DFT results

Task: estimate the r²SCAN result for a (001) film of RhPt3In (about 8 Å thick ({110} on the underlying tetragonal axes)).
Answer: WF 5.07 eV

Q: What does MS-PBEl give for the S_{P} defect (next to 1 Al and 3 Ga) in Ga₂Al₃N₃P₂ (space group R3m) (1 out of 8)?
A: The N(E) within ~0.4 eV of EF is 0.078 states/eV per atom.

Task: estimate the WC result for CoRh₃As₄P₄ (space group P1) (remark: doubtful: it includes the strain energy of another functional's geometry).
Answer: formation energy per atom -0.60 eV atom⁻¹

Q: What does HSE06 give for the (101) surface of Au8Al (space group I4/mmm) (7.2 Å film)?
A: The WF is 4.87 eV.

Q: What does r²SCAN give for a (101)-oriented film of Au₂SiTe₄ (film thickness ~10 Å, plane indexed on the ordered lattice, Se replacing the outermost Te atoms)?
A: The WF is 5.28 eV.

Task: estimate the r2SCAN+SOC result for BaPd₃Ge (space group Imma).
Answer: N(E) within ~0.4 eV of EF 0.400 states/eV per atom

Task: estimate the DD-PBE0 result for the As_{S} defect (site 6 of 8) in ordered Cd₀.₁₂₅Zn₀.₈₇₅S (space group Pm) (1 out of 16).
Answer: calculated E_LUMO − E_HOMO 0.000 eV

Task: estimate the optB88-vdW result for the (101) surface of PdAuAl4 (space group P4/mmm) (3.4 Å film) (remark: doubtful).
Answer: N(E) within ~0.2 eV of EF 0.398 states/eV per atom

Task: estimate the HSE06 result for the In_{Al} defect in Rh₆Al₂B (space group Fm-3m) (1 out of 8).
Answer: N(E) within ~0.4 eV of EF 0.471 states/eV per atom

Task: estimate the sX-LDA result for a (100) slab of AgIBr₂ (space group C2/m) (14.7 Å slab).
Answer: conduction band minimum below the vacuum level 5.35 eV

Q: What does PBEsol give for a (010) slab of Sr₂HfTe₄ (space group Pbam) (13.1 Å slab)?
A: The conduction band minimum below the vacuum level is 3.82 eV.

Q: What does HSE06 give for ordered Ca₅N₂Se₁.₅S₀.₅ (space group P1)?
A: The V/N is 21.6 Å³/atom.